{"compound": "ferroelectric o-phase (Pca21) Hf₀.₅Zr₀.₅O₂ (001) layer between two grounded W (110) contacts", "system": "8 cation planes thick, ordered alloy, bcc W strained to fit the film, single domain, polarization counted from cubic fluorite, with Si in place of all the outermost cations at its top interface", "method": "r2SCAN+rVV10", "remark": "not checked against measurements; an interface reacted; such voltages were far off in lab checks, mostly with the wrong sign", "built-in voltage (top electron barrier minus bottom, at zero displacement field) [V]": -0.29}